DFT results

r²SCAN gives Ni2AgIn2 [P4/mbm] a NN Ni–In separation of 2.59 Å and a NN Ni–Ag separation of 2.82 Å.
r2SCAN+rVV10 predicts that Rb2Bi2NpS6 [C2/m] has an average net Bader charge per Rb atom of 0.82 e, an average net Bader charge per Bi atom of 1.38 e, an average net Bader charge per Np atom of 2.04 e and an average net Bader charge per S atom of -1.07 e.
r²SCAN predicts that MnRh2Pt [I-4m2] has a Mn 3d partial density of states at the Fermi level per eV per Mn atom of 0.29, a Rh 4d partial density of states at the Fermi level per eV per Rh atom of 0.99 and a Pt 5d partial density of states at the Fermi level per eV per Pt atom of 0.55.
r²SCAN gives SrRu2Al2B [P4/mmm] an unscreened intraband plasma energy of 3.85 eV, a lowest bare plasma energy over all polarisations of 3.72 eV, an energy of the lowest plasmon mode of 15.31 eV, a fraction of incident sunlight absorbed by an opaque specimen of 55 %, a luminous transmittance of a 10 nm thick film of 42 % and a width of the hyperbolic frequency range of 0.00 eV.
r²SCAN predicts that BaAcMnS4 [Cmcm] has a density of states at the Fermi level with spin-orbit coupling of 0.13 per eV per atom.
r²SCAN predicts that Rb2NaAmF6 [I4/m] has a formation energy from the elements of -3.35 eV/atom.
r²SCAN predicts that Hf3Cu4Si4 [Immm] has a mean interband ε″ (800–2500 nm) of 23.
r2SCAN+rVV10 shifted to the HSE06 gap predicts that SnSb2Se5 [P1] has a refractive index in the long-wavelength limit of 2.71, a high-frequency dielectric constant of 7.34, an optical constant n at 589 nm of 3.09, a long-wavelength birefringence of 0.335, a birefringence (λ = 589 nm) of 0.437 and a direct absorption edge (α = 1 μm⁻¹) of 2.28 eV.